First-principles data

| crystal | space group | system | method | result |
|---|---|---|---|---|
| W2MoSi6 | #21 | +2.4% biaxial strain parallel to (100), zero out-of-plane strain | PBE | mean nearest-neighbour distance 2.624 Å; shortest Mo–neighbor distance in the first coordination shell 2.631 Å; longest Mo bond length in the first coordination shell 2.765 Å |
| MgInAlO4 | #160 | [0001] axis strained by +1.5%, remaining dimensions unchanged | PBEsol | mean nearest-neighbour distance 1.958 Å; shortest O–neighbor distance in the first coordination shell 1.879 Å; longest O bond length in the first coordination shell 2.190 Å |